Simulation summary

r2SCAN run on TaPt (space group P4/mmm), (101) surface, 18.4 Å film finished: DOS within ~0.2 eV of E_F = 0.656 states/eV per atom
r2SCAN0 run on intermetallic RbMgBi (space group P4/nmm), Sb substitutional on Bi, 1 in 8 finished: computed max. energy gap near E_F = 1.839 eV, computed energy gap between occupied and unoccupied states = 1.839 eV
r2SCAN run on Ti3W5O16 (titanium tungsten oxide) (space group P1) finished: crystal density = 9.058 g/cm^3, avg. NN distance r_NN = 1.990 Å, lattice constant a = 6.383 Å, b-axis length = 6.769 Å, unit cell dimension c = 6.823 Å, mean interatomic distance between titanium and its 7 nearest neighbouring atoms = 2.052 Å
r2SCAN0+SOC run on As1 Ga1 In1 Sb1 (space group Pmn21) finished: computed max. energy gap near E_F = 0.681 eV, computed energy gap between occupied and unoccupied states = 0.681 eV